First-principles data

According to PBEsol, Br2Cl4Cs2Te (#139) has a hole mass (harmonic mean over directions) of 1.460 m_e, a shear modulus (Hill average) of 6.17 GPa, a Young's modulus (Hill average) of 15.57 GPa, an elastic constant C11 of 19.77 GPa and an elastic constant C12 of 5.43 GPa.
According to PBEsol, Br5ClRb2Zr (#107) (remark: doubtful) has a hole mass (harmonic mean over directions) of 1.119 m_e.
At the rev-vdW-DF2 level, GeO6Sn2Zn3 (#99) shows a hole mass (harmonic mean over directions) of 0.876 m_e.
According to PBEsol, O4S3Y4 (#38) (pressure: 4.5 GPa) has a hole mass (harmonic mean over directions) of 0.892 m_e.
At the rVV10 level, Ga2Te5 (#15) (remark: doubtful) shows a hole mass (harmonic mean over directions) of 0.315 m_e.
According to WC, Al2Te3 (#109) has a hole mass (harmonic mean over directions) of 0.382 m_e.
At the rVV10 level, Cl10H6Pb4Si4 (#2) (uniaxial strain ε = -3.6% along [100]) shows a hole mass (harmonic mean over directions) of 3.876 m_e, an energy relative to the unstrained cell of 1.768 meV/atom and a uniaxial stress, positive in tension of -0.371 GPa.
According to SCAN, Ruddlesden-Popper Sr2TiO4 (I4/mmm) (+3% shear strain between [110] and [001]) (remark: doubtful) has a hole mass (harmonic mean over directions) of 1.509 m_e.